1. MnRu₂Bi (space group Immm): HSE density of states within about 0.4 eV of the Fermi level 0.370 states/eV per atom, spin polarisation near the Fermi level 55.97 %, largest spin moment on one atom 4.241 μB